DFT results

Q: What does MACE-MPA-0 (machine-learned potential) give for CuAu-ordered Ga2AsSb (space group P-4m2) (-2.4% biaxial strain in the (001) plane)?
A: The strain energy is 6.679 meV/atom and the mean in-plane stress (negative in compression) is -1.697 GPa.

Q: What does RPBE give for Cd₄Hg₄S₇Se (space group Pm, no. 6) ((001) in-plane biaxial strain of +1%)?
A: The strain energy is 1.265 meV/atom and the mean in-plane stress (negative in compression) is 0.735 GPa.

Q: What does PET-OMat-S (machine-learned potential) give for BaYMn₂O₅ (space group P4/mmm, no. 123) (under uniaxial strain of +2.4% in the [001] direction) (remark: not the ground state)?
A: The strain energy is 3.365 meV/atom and the uniaxial normal stress (compression negative) is 3.143 GPa.

Q: What does GGA-PBE give for Tl-2201 (Tl-2201) (space group I4/mmm, no. 139) (uniaxial ε_[110] = +4.5%, ε_⊥ = 0) (remark: doubtful)?
A: The strain energy is 11.13 meV/atom.

Q: What does PET-OMat-S (machine-learned potential) give for TiMoN₂ (space group P3̄m1, no. 164) ((0001) in-plane biaxial strain of +0.5%)?
A: The strain energy is 0.714 meV/atom and the mean in-plane stress (negative in compression) is 2.321 GPa.

Task: estimate the GFN1-xTB (tight binding) result for wurtzite gallium phosphide ((0001) in-plane biaxial strain of -1.5%).
Answer: strain energy 5.236 meV/atom and mean in-plane stress (negative in compression) -2.522 GPa

Task: estimate the rigid-ion Morse (force field) result for scandium aluminate (space group R3c, no. 161) (under uniaxial strain of -1.2% in the [0001] direction).
Answer: strain energy 1.153 meV/atom and uniaxial normal stress (compression negative) -3.067 GPa

Q: What does PET-OMAD-S+D3(BJ) (machine-learned potential) give for Ba₃TiO₅ (space group I4/mcm, no. 140) ((110) in-plane biaxial strain of +0.5%)?
A: The strain energy is 0.374 meV/atom and the mean in-plane stress (negative in compression) is 0.692 GPa.

Task: estimate the GGA-PBEsol result for In₂Ga₃YN₆ (space group P3m1, no. 156) ((0001) in-plane biaxial strain of +1.5%).
Answer: strain energy 4.714 meV/atom and mean in-plane stress (negative in compression) 3.698 GPa

Task: estimate the PET-OMat-S (machine-learned potential) result for CdHgBe₂S₄ (space group P3m1, no. 156) (under uniaxial strain of +0.75% in the [0001] direction).
Answer: strain energy 0.418 meV/atom and uniaxial normal stress (compression negative) 0.925 GPa

Task: estimate the PET-OMat-S (machine-learned potential) result for LuCoMnO₄ (space group R3m, no. 160) (ε_biax = -4.5% in the (0001) plane, all other strains zero).
Answer: strain energy 61.88 meV/atom and mean in-plane stress (negative in compression) -19.73 GPa

Q: What does GFN1-xTB (tight binding) give for ordered Ga₁.₅Al₀.₅O₃ (space group Cm, no. 8) (under uniaxial strain of +2% in the [010] direction)?
A: The strain energy is 1.776 meV/atom and the uniaxial normal stress (compression negative) is 2.499 GPa.